Compound & Case & Method & Remark & Result \\
\hline
the second intermediate in the aqueous cleavage of the Si-N bond of Si(NHSiH3)(OSiH3)(OH)-NHSiH3 (a cluster model of silicon oxynitride) by HF2⁻ & 3 further explicit waters, etchant at 1 mol/L, associative path; at this point: adduct & B3LYP-D4/C-PCM & - & silicon–nitrogen separation along the bond to the leaving group 1.728 Å; new Si–F bond length 1.722 Å; angle between the newly bound group and the leaving group at the reaction center 90 ° \\
the gas-phase reaction BiH2I → BiH2 + I & - & a collision-limit estimate on ωB97M(2)//PBE0-D3(BJ) & not checked against measurements & upper limit of log10 k∞ (k∞ in s⁻¹) at 200 °C -5.8; upper limit of log10 k∞ (k∞ in s⁻¹) at 300 °C -2.1; upper limit of log10 k∞ (k∞ in s⁻¹) at 400 °C 0.5 \\
substitutional Ga on one Si site 2.7 Å below the Si-terminated IrSi(011) surface & crystal axes b, a, c in order of increasing length & rev-vdW-DF2 & - & perpendicular height of gallium measured from the outermost atoms of the clean surface -2.59 Å; Ga displacement from the ideal lattice site 0.12 Å; r(Ga–nearest Ir) 2.49 Å; r(Ga–nearest Si) 2.79 Å; partial charge on Ga from Bader analysis 0.72 e; max. host atom displacement 0.21 Å \\
non-crystalline In-Zn oxide of metal composition In:Zn = 5:1 & In atom (bonded to 6 O; 3.54 Å from the defect) at interstitial H (charge +1; as a hydroxyl; nearest metals In at 2.6 Å, In at 2.7 Å, In at 2.9 Å, In at 3.0 Å and In at 3.2 Å) & LAK on r2SCAN geometries & such values missed their lab check, which had only other elements; a learned potential made the glass & C_Q (e²qQ/h) of ¹¹⁵In 225 MHz \\
amorphous Al$_{2}$O$_{3}$ surface bearing 7.2 OH groups per nm² & reaction O-H* + MoCl5 → O-MoCl4* + HCl at a full inhibitor layer of ethanethiol (bound by EtSH + OH* → C2H5S* + H2O; 4.5 per nm²), simulation cell cross-section 1.11 nm² & HSE06-D3(BJ)//r2SCAN+rVV10 & not checked against measurements; an unconfirmed saddle; one patch of a glass that a learned potential made; the slab has a lower form & transition-state level, with the zero of energy at the separated reactants 0.85 eV; activation barrier relative to the adsorbed state 2.16 eV; shift of the transition-state energy by the inhibitor, inhibited less uninhibited surface, each at its best site 2.30 eV \\
clean AlN(0001)-2×2 with Al adatoms & reaction C3H8(g) → CH(CH3)2* + H* (dissociative adsorption; CH(CH3)2 goes to the Al rest atom and H to the Al adatom) at an adatom and the nearest rest atom (bare Al and bare Al), 1.00 nm² cell & r2SCAN+rVV10 & - & ΔZPE‡ (transition state minus adsorbed state) -0.20 eV; difference in zero-point energy between the transition state and the separated reactants -0.19 eV; zero-point correction to E$_{ads}$ before reaction 0.01 eV; ZPE correction to the reaction energy, separated reactants → product -0.09 eV \\
amorphous SiO2 with 4.1 OH per nm² & band of the O-H stretch of weakly hydrogen-bonded OH bonded to Si (one mode per cell) at the reacting site after the step O-H* + SiMe3Cl → O-SiMe3* + HCl, 1.5 nm² cell & r2SCAN+rVV10 & such values missed their lab check in r2SCAN+rVV10; one small patch, and a learned potential made the glass; the product may have lower forms; rough for a hydrogen-bonded group & 0→1 transition wavenumber (Morse oscillator estimate) 3585 1/cm \\
reaction Co(CO)3(NO)* → Co(CO)3* + NO* on Co/Si-terminated CoSi(100) precovered with 6.8 Cl per nm² & cell cross-section 1.17 nm^2 & harmonic transition-state theory on rev-vdW-DF2 & this method missed its lab check on clean surfaces' barriers; the surface itself rearranges; the layer rearranges into a higher form than its reference, and a lower one may exist; may be too fast, as any rise to the separated fragments isn't counted & decadic logarithm of the reactive sticking coefficient at 300 °C in the absence of blocking by the layer -6.8 \\
fluorinated anatase TiO2(001), with 4.7 terminal F per nm² & etch step *TiF + *O + HF(g) + H2O(g) → *TiF-F + *O-H + H2O(g) (HF splitting its H-F bond over TiF and O, with H2O as the proton's relay), 1.28 nm^2 surface supercell & transition-state theory on r2SCAN+rVV10 & not checked against measurements; a barrierless path may exist; a higher saddle may lie on the way; the products lie above the transition state; the saddle covers only a later part of the step & lg k from the beginning of the path, k in s⁻¹, at 25 °C 11.4; lg k from the beginning of the path, k in s⁻¹, at 250 °C 11.8; lg k from the beginning of the path, k in s⁻¹, at 600 °C 12.0 \\
net ALD cycle RhCl(CO)2 (g) + 1/6 Al(CH3)3 (g) → Rh (s) + 1/6 AlCl3 (g) + 1/2 CH3Cl (g) + 2 CO (g) & - & optB88-vdW//rev-vdW-DF2 & this method missed its lab check, putting depositions too far uphill & electronic energy change of the reaction, ΔE 0.04 eV; Δ$_{r}$G at 200 °C, p$_{i}$ = 1 bar for every gas -0.85 eV; Δ$_{r}$G at 300 °C, p$_{i}$ = 1 bar for every gas -1.02 eV; Δ$_{r}$G at 400 °C, p$_{i}$ = 1 bar for every gas -1.19 eV \\
a-Al$_{2}$SiO$_{5}$ & reaction Al-O + HF → Al-F + H-O of one molecule with one Al-O bond, 3 typical bonds, averaged & r2SCAN+rVV10 & this method missed its lab check on reaction energies; a learned potential made the glass; the search is unsure in glasses with a metal; many such bonds gave no path; at some sites the attacked bond doesn't fully break & overall reaction energy from the free gas molecule and guest-free glass to the product (negative if downhill) -0.21 eV \\
gaseous SiF3(Me-amd) & Me-amd: N,N'-dimethylacetamidinato & PBE0-D3(BJ) & - & min. d(Si-F) (central atom–ligand) 1.597 Å; longest Si-F bond length, centre to ligand 1.618 Å; min. d(Si-N) (central atom–ligand) 1.788 Å; longest Si-N bond length, centre to ligand 1.984 Å; intrinsic atomic orbital charge on the central Si 1.92 e; q$_{Bader}$(Si), central atom 3.29 e \\
gas-phase reaction e + ZnCl(OCH$_{2}$CF$_{3}$) → OCH$_{2}$CF$_{3}$⁺ + ZnCl⁻ + e (ion-pair formation, rearranged cation) & - & B2GP-PLYP-D3(BJ)//ωB97X-D3(BJ) & not checked against measurements & thermodynamic threshold (T = 0 K) 9.45 eV \\
gas-phase EI fragmentation pathway CFCl$_{2}$Br + e⁻ → CCl$_{2}$Br + F⁺ + 2e⁻ & - & B2GP-PLYP-D3(BJ)//ωB97X-D3(BJ) & this method's mean absolute error is over its lab check's limit & thermodynamic threshold (T = 0 K) 21.73 eV \\
MoI$_{2}$* dissociation to MoI* + I* at the (111) surface of molybdenum & - & optB88-vdW//rev-vdW-DF2 & this method puts whole depositions too far uphill & ΔE$_{rxn}$ (species adsorbed separately) -0.05 eV \\
the gas-phase dissociation Ta(NtBu)(NEtMe)2⁺ (rearranged) → Ta(NEtMe)2 + NtBu⁺ (rearranged) & - & ωB97M-V//ωB97X-D3(BJ) & not checked against measurements & dissociation energy at 0 K 6.13 eV \\